Calculations on one He atom in SiBCN glass (H atomic fraction 8%, model stoichiometry Si<sub>28</sub>B<sub>24</sub>N<sub>54</sub>C<sub>8</sub>H<sub>10</sub>) (most stable site in a single supercell, center 3 Å from the nearest unperturbed host atom, shortest guest–host distance d(He–H) = 3.01 Å, static) with r2SCAN+rVV10 (remark: the glass is a bond-switching model) yield a harmonic wavenumber ν̃ of the highest-frequency guest mode in a rigid glass matrix of 120 cm⁻¹ and a 2nd highest harmonic frequency of the guest (host atoms fixed) of 80 cm⁻¹. With r2SCAN, we obtain for an O atom (bonded to 1 In, 1 Ga and 2 Zn; 3.38 Å from the defect) at an O vacancy (charge 0; the missing O was bonded to 4 Zn; nearest metals Zn at 1.5 Å, Zn at 1.8 Å, Zn at 1.9 Å, Zn at 2.8 Å and Zn at 3.3 Å) in amorphous In-Ga-Zn-O (In:Ga:Zn = 1:1:4) (remark: such values missed their lab check; a learned potential made the glass) a ¹⁷O quadrupole coupling constant (C_Q) of 1.52 MHz and an electric field gradient asymmetry parameter of 0.80.